At the r²SCAN+rVV10 level, In adatom on a free-standing 1H-MoS2 monolayer containing a single top-layer S vacancy (at the transition state for passing through) shows an out-of-plane position relative to the sheet center plane of -1.35 Å, a QB(In) of 0.72 e, a Hirshfeld magnetic moment of In of 0.04 μB, a total magnetic moment of 1 μB, a shortest In-S distance of 2.26 Å and a shortest In-Mo distance of 2.51 Å.
According to RPBE//rev-vdW-DF2, the reaction Ru(EtCp)2* → Ru(EtCp)* + (EtCp)* on Ru(10-15) (remark: the reactant is unbound in this method, so this means little) has a reaction barrier measured from the adsorbed reactant of 0.00 eV.